First-principles data

| crystal | symmetry | functional | result |
|---|---|---|---|
| double perovskite Br6Cs2CuSb | - | r2SCAN+rVV10 | formation energy -1.21 eV per atom |
| hexagonal PdSmZn | P-62m, no. 189 | DFT-r2SCAN | absorption of a small sphere in water (400 to 700 nm) 21 μm²/μm³; absorption of a small sphere in water (700 to 1350 nm) 5.8 μm²/μm³ |
| orthorhombic Ge6HfMn4 | Fmm2, no. 42 | DFT-r2SCAN | magnetic moment 0.00 μB per atom |
| Zn2Sn3O8 | P63mc | r2SCAN shifted to the HSE06 gap | refractive index at long wavelengths 1.92; electronic permittivity 3.70; refractive index at 589 nm 1.96; birefringence at long wavelengths 0.076; birefringence at 589 nm 0.075; Abbe number 31 |
| triclinic CrLaO6Ru | P-1, no. 2 | r2SCAN+U | elastic constant (C45) 1.5 GPa; elastic constant (C46) 23.3 GPa; elastic constant (C56) -0.4 GPa |
| tetragonal C4OZr8 | P-4m2, no. 115 | DFT-r2SCAN | elastic constant (C11) 360 GPa; elastic constant (C12) 89.8 GPa; elastic constant (C13) 88.5 GPa; elastic constant (C33) 268 GPa; elastic constant (C44) 102 GPa; elastic constant (C66) 91.1 GPa |
| monoclinic Na2S6Sr2U | C2/m, no. 12 | r2SCAN+rVV10 | energy above hull 73 meV/atom; cohesive energy 4.55 eV/atom; density 3.78 g/cm³; formation energy with spin-orbit coupling -1.785 eV/atom |
| Ba2Pd3ZnSb4 | P-4m2 | r2SCAN+rVV10 | width of hyperbolic range 0.00 eV; mean interband ε2 from 800 to 2500 nm 27 |
| tetragonal MgPdSn2Sr | I-4m2, no. 119 | DFT-r2SCAN | nearest neighbours (Mg–Sn) 2.78 Å; nearest neighbours (Pd–Sn) 2.78 Å; nearest neighbours (Sr–Sn) 3.52 Å |
| monoclinic Bi6Y5Zr | C2/m, no. 12 | r2SCAN+rVV10 | field gradient Vzz (Zr) 0.28 ×10²¹ V/m²; field gradient's asymmetry (Zr) 0.17; quadrupole coupling size (Zr) 1.21 MHz; highest NQR line (Zr) 0.360 MHz |
| tetragonal As3AuPd4Sr2 | P-4m2, no. 115 | DFT-r2SCAN | volume 20.3 Å³ per atom |
| hexagonal AsBa2Cu2P | P-6m2, no. 187 | DFT-r2SCAN | interband ε2 (3 eV) 8.8; interband ε2 (5 eV) 6.8 |